Computed values

HSE06 hybrid DFT predicts that Ag2MgGeO4 [I-4] has a calculated direct gap E<sub>g</sub>^dir of 2.18 eV and a calculated SOC-corrected band gap of 1.92 eV.